First-principles data

HSE06 on r2SCAN geometries run on low-density a-InGaZnO4 model with ρ = 5.24 g·cm⁻³, O atom (bonded to 1 In, 1 Ga and 1 Zn; 3.11 Å from the defect) at an O vacancy (charge 0; the missing O was bonded to 1 In, 1 Ga and 1 Zn; nearest metals Zn at 1.6 Å, Ga at 1.8 Å, In at 2.5 Å, Zn at 2.6 Å and In at 3.1 Å) (remark: such values missed their lab check; a learned potential made the glass) finished: ¹⁷O C_Q = 5.58 MHz
PBE0-D3(BJ)//ωB97X-D3(BJ) run on dipolar dissociation (DD) channel e⁻ + Si(SH)4 → [SH]⁻ + [Si(SH)3]⁺ + e⁻ (gas phase) (remark: not checked against measurements) finished: thermochemical threshold at 0 K = 8.17 eV
r2SCAN+rVV10 run on clean Si(111) 2×2 surface with Si adatoms, reaction PH3(g) → PH2* + H* (dissociative adsorption; PH2 goes to the Si rest atom and H to the Si adatom) at an adatom and the nearest rest atom (bare Si and bare Si), 1.54 nm² surface cell finished: d(P–Si) at the TS (bond formed) = 2.31 angstrom, d(H–Si) at the TS (bond formed) = 2.22 angstrom, TS bond length of the P–H bond that is cleaved = 1.49 angstrom, lower bound on the TS imaginary frequency = 78 1/cm
r2SCAN+rVV10 run on Pd2/Cu(100), lowest in energy among the flat-lying isomers finished: minimum Pd–Pd distance within the cluster = 2.68 angstrom, d_min to surface Cu = 2.46 angstrom, overall charge state of the cluster from Bader charge analysis = -0.51 e, sum of the Hirshfeld spin moments of the cluster atoms = 0.0 μ_B, adhesion energy from a single-point free-cluster reference at the supported geometry (positive if bound) = 6.83 eV
DFT (r2SCAN) run on low quartz (O2Si), Ag_i defect, charge +1, atom: Ag with 6 O at 2.23 to 2.61 Å, part of the defect finished: ground-state Bader charge of Ag = 0.69 e
r2SCAN+rVV10 run on bare Ru(0001) slab, Ga atom (bonded to 3 C, and to 3 Ru of the surface) of intact adsorbed GaEt3, adsorbed at an areal density of 0.99/nm² (remark: at best metastable, as a reacted form is lower) finished: bond length d(Ga-C) = 2.03 angstrom, interatomic distance of the Ga-Ru bond (adsorbate to substrate) = 2.60 angstrom, height along the surface normal, measured from the adsorbate-free slab's topmost heavy atom = 2.1 angstrom
rev-vdW-DF2 run on reaction Ru(tmm)(CO)2* → Ru(CO)2* + tmm* on Al-terminated RuAl(100), tmm: trimethylenemethane finished: dTS(Ru-C), breaking bond = 2.85 angstrom, magnitude of the imaginary vibrational wavenumber at the saddle point, slab kept rigid = 44 1/cm, Q_ads^TS (Bader, net) = -3.15 e, ZPE(TS) − ZPE(reactant state) = -0.03 eV
DD-PBE0 on r2SCAN geometries run on extra Li atom in amorphous SiOₓ with x = 1.5, EF at midgap (remark: not checked against measurements; the glass is a bond-switching model) finished: charge state with the lowest formation energy = 1 e
HSE06 ΔSCF on r2SCAN geometries run on non-crystalline In-Ga oxide of metal composition In:Ga = 1:1, In atom (with a share of the trapped electrons; neighbours O at 2.14, 2.20, 2.31, 2.52 and 2.54 Å; nearest metal In at 3.04 Å; 2.67 Å from the defect) at interstitial H (charge -1; as a hydroxyl; nearest metals In at 2.4 Å, Ga at 2.5 Å, In at 2.5 Å, In at 2.7 Å and Ga at 3.0 Å) (remark: not checked against measurements; a learned potential made the glass; metals trap two of the electrons, and in HSE06 such forms are almost never as stable as charge +1; includes a lasting rearrangement of the glass; without the cell's charged background, about 0.2 eV higher per unit of positive charge) finished: In 3d core-level shift (CLS) from the mean In binding energy in the pristine film = -0.46 eV
PBEsol (partly with r2SCAN force constants) + T-matrix and Boltzmann transport run on α-Al2O3 [R-3c, rhombohedral], Al-site Bi, isotropic average, with 1e20 neutral defects per cm³ (remark: the same calculation in r2SCAN missed its lab check; may not be converged in the phonon mesh) finished: lattice thermal conductivity (T = 300 K, boundary mean free path Λb = 20 nm) = 10.1 W/mK, lattice thermal conductivity (T = 300 K, boundary mean free path Λb = 100 nm) = 14.7 W/mK, lattice thermal conductivity (T = 300 K, boundary mean free path Λb = 1000 nm) = 19.5 W/mK
PBE0-D3(BJ)//ωB97X-D3(BJ) run on dipolar dissociation (DD) channel e⁻ + TiF2(OH) → [OH]⁻ + [TiF2]⁺ + e⁻ (gas phase) (remark: not checked against measurements) finished: thermochemical threshold at 0 K = 11.37 eV
r2SCAN+rVV10 run on W(110) (clean surface), reaction iPrOH → OiPr* + H* (by O-H scission; iPrOH = isopropanol), 1.13 nm² supercell (remark: not checked against measurements) finished: reaction energy from the separated reactants to the adsorbed products, with the surface annealed = -2.91 eV
hybrid DFT (HSE06) run on β-Si3N4 [P63/m], Au on Si's site, charge +1, spin 1, about C1 symmetry, nucleus: N with 2 Si at 1.76 to 1.77 Å and 1 Au at 1.94 Å, with the most spin finished: ¹⁴N isotropic hyperfine coupling constant = 20.8 MHz, ¹⁴N dipolar HFCC A_dip (A∥ = A_iso + 2A_dip) = 13.3 MHz, net unpaired spin inside the atomic Voronoi polyhedron = 0.561 electrons, integrated s spin density inside the atomic PAW sphere = 0.021 electrons, integrated p spin density inside the atomic PAW sphere = 0.393 electrons
hybrid DFT (HSE06) run on H interstitial in amorphous Ga-Zn-O (Ga:Zn = 1:1), number of atoms: 162, sample index: 4, Fermi level: CBM, reference: ½H2 (remark: a learned potential made the glass; not checked against measurements; includes a lasting rearrangement of the glass) finished: minimum formation energy across sites in the -1 charge state (O–H configuration with two electrons trapped nearby) = 0.18 eV
optB88-vdW//rev-vdW-DF2 run on the reaction AlH3(N(CH3)3)* → AlH2(N(CH3)3)* + H* on Al/Ni-terminated NiAl(110) precovered with 12.8 Al per nm², 0.94 nm² cell (remark: the same calculation in rev-vdW-DF2 missed its lab check on clean surfaces' barriers) finished: forward activation barrier from the adsorbed reactant = 0.11 eV, ETS − E(gas-phase reactant) = -0.99 eV, transition-state energy relative to that on the clean surface, both referenced to the gas phase = 0.73 eV
B2GP-PLYP-D3(BJ)//ωB97X-D3(BJ) run on gas-phase dissociative ionization e⁻ + SeCl(NHMe) → Se(NHMe) + Cl⁺ + 2 e⁻ (remark: not checked against measurements) finished: thermochemical threshold at 0 K = 15.38 eV
DFT (r2SCAN) run on Si-doped Pbcn HfO2 (6.25 cat.% Si), 0 GPa, Hf30Si2O64 quasirandom supercell, single configuration (remark: not checked against measurements) finished: energy relative to the polar orthorhombic Pca2_1 phase = -7.1 meV per formula unit
r2SCAN+rVV10 run on a vacancy of O at the 180° domain wall on (110) in polar orthorhombic (Pca21) HfO2, with the tetragonal pattern reversed and the polar layers in register, charge +2, defect at (0.25, 0.75, 0.25) of the non-polar parent's cell, 3-fold O site, one defect per 73 Å² of wall (remark: not checked against measurements; uncorrected for its images' field, which can attract the wall) finished: defect–domain-wall binding energy (positive = attractive) = 0.933 eV, absolute value of the defect energy difference between the two domains = 0.001 eV
DFT (r2SCAN) run on O-site Cl in amorphous In-Ga mixed oxide ([In]:[Ga] = 1:2), O site originally coordinated by two Ga at 1.94 and 1.97 Å and one In at 2.19 Å (remark: a learned potential made the glass; not checked against measurements; one site in one model) finished: energy of the oxygen vacancy filling reaction with half a molecule of Cl2 (defect charge 0 unfilled and +1 filled, Fermi level at the conduction band minimum, negative if favoured) = -2.98 eV, energy of the oxygen vacancy filling reaction with half a molecule of Cl2 (defect charge +2 unfilled and +1 filled, Fermi level at the conduction band minimum, negative if favoured) = -1.77 eV
unimolecular rate theory on r2SCAN-D4//PBE0-D3(BJ) run on gaseous WO2F2, 10 Pa in 100 Pa N2 (remark: the same calculation in ωB97M-V missed its lab check on main-group rates) finished: log10 of an upper bound on the total one-step unimolecular decomposition rate in s⁻¹ at 100 °C = -65.2, log10 of an upper bound on the total one-step unimolecular decomposition rate in s⁻¹ at 200 °C = -47.9, log10 of an upper bound on the total one-step unimolecular decomposition rate in s⁻¹ at 300 °C = -36.8, log10 of an upper bound on the total one-step unimolecular decomposition rate in s⁻¹ at 400 °C = -29.1
a collision-limit estimate on ωB97M-V//PBE0-D3(BJ) run on gas-phase reaction YF3 → YF2 + F (remark: not checked against measurements) finished: common logarithm of an upper bound on the high-pressure-limit rate constant in s⁻¹ at 200 °C = -54.9, common logarithm of an upper bound on the high-pressure-limit rate constant in s⁻¹ at 300 °C = -42.3, common logarithm of an upper bound on the high-pressure-limit rate constant in s⁻¹ at 400 °C = -33.5
scalar-relativistic r2SCAN run on isolated neutral Ne–Lu diatomic system, lowest electronic state located, positive if the negative end points away from Lu finished: dipole moment at a separation of 2 Å = -2.26 D, dipole moment at a separation of 2.2 Å = -2.22 D, dipole moment at a separation of 2.4 Å = -1.46 D, dipole moment at a separation of 2.6 Å = -1.11 D, dipole moment at a separation of 2.8 Å = -0.83 D, dipole moment at a separation of 3 Å = -0.60 D
DFT (r2SCAN) run on P21/c monoclinic phase of ZrO2 with Al dopants at 6.25% of cation sites and charge-neutralizing O vacancies at 1.56% of sites, epitaxial constraint: polar phase (001), biaxial strain -2%, orientation of lowest energy for this phase, 1 SQS, Zr30Al2O63 (remark: not checked against measurements) finished: ΔE vs. polar Pca21 film = -33.0 meV per formula unit
r2SCAN+rVV10 run on tetragonal P42/nmc Hf0.5Zr0.5O2 with Ga substituting 6.25% of the cation sites and charge-compensating vacancies on 1.56% of the O sites, epitaxial constraint: polar phase (001), biaxial strain +1%, orientation of lowest energy for this phase, 1 SQS, Hf15Zr15Ga2O63 (remark: not checked against measurements; the tetragonal cell is distorted, and is tetragonal only on average; the atoms moved further after the cell was relaxed, which leaves some stress) finished: min(apc, bpc, cpc) = 5.042 angstrom, intermediate-length cell edge in the pseudocubic setting = 5.077 angstrom, long-axis lattice parameter of the pseudocubic cell = 5.296 angstrom
rev-vdW-DF2 run on gaseous Sn(NO3)4, from the crystal with space group P21/c, 4 formula units per primitive cell finished: dipole moment = 0.00 D, harmonic frequency of the softest vibrational mode = 53 1/cm, ⟨Sn–O⟩ = 2.200 angstrom
harmonic transition-state theory on r2SCAN+rVV10//rev-vdW-DF2 run on Ti(NH)I4* dissociation to Ti(NH)I3* + I* on the TiN(100) surface exposing both N and Ti (remark: the same calculation in rev-vdW-DF2 missed its lab check on barriers; the barrier may be too low, as DFT didn't follow the whole path) finished: log10(kf/s⁻¹) at 200 °C = 9.5, log10(kf/s⁻¹) at 300 °C = 10.0, log10(kf/s⁻¹) at 400 °C = 10.3, log10 of the reverse reaction rate per site in s⁻¹ at unit coverages and 300 °C = -0.9
r2SCAN+rVV10 run on initially bare monoclinic ZrO2(-111), after adsorbing 0.8 HF per nm², 1.33 nm² cell (remark: from a provisional projection) finished: back-bond strength as mean ICOHP before modification, O–Zr bonds that stay intact at surface O bonding to 1 added H = -6.47 eV, final-state average ICOHP of the unbroken back bonds to Zr of surface O atoms having 1 added H neighbours = -3.70 eV
DFT (r2SCAN) run on Hf [P6_3/mmc], Cu_i defect (remark: not checked against measurements) finished: E_sol(Cu) vs. bulk Cu = 2.16 eV
ωB97X-D3(BJ) run on gaseous BOBr⁺, doublet, cation of: bromooxoboron finished: harmonic vibrational frequency of mode 1 of 4 (ascending order) = 293 1/cm, harmonic vibrational frequency of mode 2 of 4 (ascending order) = 349 1/cm, harmonic vibrational frequency of mode 3 of 4 (ascending order) = 606 1/cm, harmonic vibrational frequency of mode 4 of 4 (ascending order) = 1366 1/cm
DFT (r2SCAN) run on rhombohedral InGaZnO4 (R3m) with W substituting for 11.1% of the Ga (1.4×10²¹ dopants per cm³), crystal with separate Ga and Zn layers, neutral dopants in a periodic supercell, undoped r2SCAN lattice parameters, Cs site symmetry, without SOC (remark: the same calculation in HSE06 missed its lab check; another form is close in energy, and other methods may prefer it) finished: cc component of the optical mass tensor for undoped host bands rigidly filled to the same electron density = 0.519 m_e, conductivity effective mass perpendicular to c (pristine host, rigid-band model, same electron density) = 0.444 m_e
r2SCAN+rVV10 run on wurtzite Al0.83Sc0.17N doped with 2.08% La on the cation sites, zero stress, one Al39Sc8LaN48 special quasirandom structure (SQS), single-domain (remark: not checked against measurements) finished: stiffness matrix element C11 = 335 GPa, stiffness matrix element C12 = 143 GPa, stiffness matrix element C13 = 124 GPa, stiffness matrix element C33 = 280 GPa, stiffness matrix element C44 = 101 GPa
DFT (r2SCAN) run on amorphous Ga2O3, O atom (neighbours Ga at 1.82 Å (which has 4 O), Ga at 1.92 Å (5 O), Ga at 1.98 Å (4 O); 2.71 Å from the defect) at an O vacancy holding one H (charge +1; as H on metal; the missing O was bonded to 3 Ga; nearest metals Ga at 1.8 Å, Ga at 2.0 Å, Ga at 2.9 Å, Ga at 3.0 Å and Ga at 3.4 Å) (remark: not checked against measurements; a learned potential made the glass; without the cell's charged background, about 0.2 eV higher per unit of positive charge; with the core hole its sign may differ) finished: initial-state chemical shift of the O 1s binding energy from its mean in the defect-free film = 0.17 eV, O 1s binding energy shift in the initial-state approximation, relative to the same atom without the defect = 0.32 eV